Computed values

HISS predicts that a Si dangling bond (backed by three N) with added Cl near the interface of SiO2 on Si3N4 (6.8 angstroms inside the Si3N4 (amorphous) from interface 1) (remark: one site in one model; the site was built around H, so may be tight; a lower structure may be missing; not checked against measurements) has a ΔE of the passivation reaction with Cl2 molecules as reference, EF = midgap of a-Si3N4 (ΔE < 0 exothermic) of -0.93 eV and a ΔE_pass for HCl → passivated defect + 1/2 H2, EF at midgap of a-Si3N4 (negative = exothermic) of 0.09 eV. r2SCAN+rVV10 predicts that the reaction MoCl5 → MoCl4* + Cl* at a full inhibitor layer of 1,3-diisopropylimidazol-2-ylidene (bound by IiPr → C9H15N2* + ½ H2; 1.3 per nm²), less one molecule per cell, on bare W(110) (1.48 nm² cell) (remark: not checked against measurements) has an energy of the adsorbed products relative to the separated reactants of -6.99 eV. optB88-vdW//rev-vdW-DF2 predicts that Al(N(CH3)2)3Br* → Al(N(CH3)2)3* + Br* on the Al-terminated Al3Ti(110) surface (remark: this method puts whole depositions too far uphill) has a reaction energy E_rxn, non-interacting separate adsorbates of -0.20 eV. PBEsol predicts that Y-substituted wurtzite GaN (16.7% cation-site substitution) ((0001) growth plane, +3% biaxial strain, disorder represented by a single quasi-random Ga40Y8N48 supercell) (remark: not checked against measurements) has a thickness-mode electromechanical coupling coefficient kt² of 10.9 %.